DFT results

scalar-relativistic LDA gives a neutral Os atom interacting with a second neutral Os atom in vacuum (lowest electronic state found, head-on collision, by centre-of-mass energy) (remark: not checked against measurements) a minimum internuclear distance at a collision energy of 300 eV of 0.991 Å, a minimum internuclear distance at a collision energy of 1000 eV of 0.767 Å and a minimum internuclear distance at a collision energy of 3000 eV of 0.583 Å.
r2SCAN meta-GGA predicts that Mg on Cu's site in amorphous Cu50Ta50 (mean over sites) (remark: a learned potential made the glass) has a Mg Bader charge of 1.53 e, a V_Bader(Mg) of 5.2 Å³, a magnetic moment on Mg of 0.0 μ_B and a nearest-neighbor distance of Mg of 2.48 Å.
r²SCAN + spin-orbit coupling + Boltzmann transport with a constant mean free path predicts that HfRh3 in Pm-3m (r2SCAN structure) (remark: the same calculation in r2SCAN missed its lab check) has a Hall carrier density at 295 K from the absolute value of the average Hall coefficient of 4.43 ×10²² cm⁻³ and a Hall-effect mobility at 295 K per nm of carrier mean free path of 1.88 cm² V⁻¹ s⁻¹.
r²SCAN+rVV10 gives the etch step (*C)3SiH + F(g) → (*C)3Si• + HF(g) (F• taking H) on 4H-SiC(0001) with a monolayer of H (one on each outermost Si atom) (0.98 nm² cell) (remark: on the hexagonally stacked one of this polytype's two terraces) a zero-point vibrational energy (ZPVE) correction to the reaction energy, with reactants and products at infinite separation of 0.01 eV.
ωB97M-V//ωB97X-D3(BJ) gives the breakup of the free negative ion AsO2H⁻ into AsO2 and H⁻ fragments (remark: not checked against measurements) a dissociation energy (T = 0 K) of 3.77 eV.
rev-vdW-DF2 on r²SCAN+rVV10 geometries gives Ti adatom on freestanding h-BN monolayer with a B vacancy, biaxially stretched by 4% (remark: not checked against measurements; leaving the opening costs more) an activation energy for penetration of the sheet from the site where it lands of 0.65 eV.
PBEsol (partly with r²SCAN force constants) + T-matrix and Boltzmann transport predicts that a Be-on-Zn substitution in zinc-blende ZnSe (neutral, 1e20 defects/cm³) (remark: the same calculation in r2SCAN missed its lab check; a lower structure may have been missed; this charge state may not be the stable one) has a κ_lat at 300 K with the defects modeled as pure mass disorder of 16.6 W/m·K and a lattice thermal conductivity at 300 K with defect scattering from force-constant changes only of 17.0 W/m·K.
r²SCAN+rVV10 predicts that a slab model of the monoclinic ZrO2 (-111) surface (P21/c, free-standing, 5 cation layers) (with 6 H2O taken up on each face per 44 Å² cell) (remark: not checked against measurements; some molecules are loosely bound and turn easily; sensitive to the arrangement of H; the k-mesh can miss a band edge) has a mean IE of the two faces of 6.29 eV, an E_vac − E_CBM averaged over both faces of 2.04 eV and a calculated electronic band gap (counting any surface states) of 4.2 eV.